{"compound": "NiAl", "space_group": "Cmmm", "method": "HISS", "calculated band-gap energy [eV]": 0.0, "measured": "NiAl (CsCl structure, Pm-3m): band gap = 0 eV (metallic, no gap)"}
{"compound": "SrZn2Ag3", "space_group": "P6/mmm", "method": "SCAN", "density of states within about 0.2 eV of the Fermi energy [states/eV per atom]": 0.262}
{"compound": "MgK₂RbCsAs₂", "space_group": "R3m", "method": "PBEsol", "CBM effective mass [m_0]": 0.22}
{"compound": "ScLi₂BO₄", "space_group": "I-4", "method": "SevenNet-0 (machine-learned potential)", "heat of formation [eV atom⁻¹]": -2.6}
{"compound": "scheelite zirconium germanate", "system": "biaxially strained by +1.6% in the (100) plane, cell otherwise fixed", "method": "PET-OMAD-S (machine-learned potential)", "strain energy [meV per atom]": 7.711, "avg. in-plane stress (+ = tension) [GPa]": 7.139}
{"compound": "GeS2", "space_group": "I-42d", "system": "+2.4% biaxial strain in the (110) plane", "method": "r²SCAN", "calculated smallest direct gap [eV]": 3.080}
{"compound": "CuSiP₂", "space_group": "P-4m2", "method": "r2SCAN-L", "volume per atom [Å³ per atom]": 18}
{"compound": "BiMgAg", "space_group": "C2/m", "method": "PET-OMat-S (machine-learned potential)", "heat of formation [eV atom⁻¹]": -0.1}